{"compound": "4H-CSi", "space_group": "#186", "system": "B-B pair (B_Si–B_C), 4H polytype, charge -1, spin 1/2, on the hexagonal site of Si and the quasi-cubic site of C, about Cs symmetry, nucleus: B with 3 Si at 1.93 to 1.94 Å and 1 B at 2.05 Å, part of the defect and with the most spin", "method": "r2SCAN on HSE06 geometries", "quadrupole coupling eQVzz/h of ¹¹B [MHz]": 2.40, "net spin on the atom (in its Voronoi cell) [electrons]": 0.367}
{"compound": "h-BN", "space_group": "#194", "system": "N vacancy (V_N), at the measured lattice, charge 0, spin 1/2, about Cs symmetry, nucleus: B with 2 N at 1.46 to 1.48 Å, 2.42 Å from the atom with the most spin, mean of 2 alike", "method": "r2SCAN on HSE06 geometries", "quadrupole coupling eQVzz/h of ¹¹B [MHz]": 2.70, "net spin on the atom (in its Voronoi cell) [electrons]": 0.179}
{"compound": "sinoite (N2OSi2)", "system": "vacancy-B pair (V_O–B_Si), charge 0, spin 1/2, about C1 symmetry, nucleus: B with 3 N at 1.47 to 1.48 Å, part of the defect, 3.75 Å from the atom with the most spin", "method": "HSE06", "quadrupole coupling eQVzz/h of ¹¹B [MHz]": 3.33, "field-gradient asymmetry η": 0.06, "net spin on the atom (in its Voronoi cell) [electrons]": 0.023, "net p spin on the atom (in its PAW sphere) [electrons]": -0.001}
{"compound": "β-N4Si3", "system": "P-B pair (P_Si–B_Si), charge +1, spin 1/2, about C1 symmetry, nucleus: B with 4 N at 1.56 to 1.71 Å, part of the defect, 1.71 Å from the atom with the most spin", "method": "PBEsol on HSE06 geometries", "remark": "the sign means little, as η is near 1", "quadrupole coupling eQVzz/h of ¹¹B [MHz]": -0.86}